Within r2SCAN, cubic LiKSO4 [F-43m, cubic] is found to have a formation energy of -2.06 eV/atom.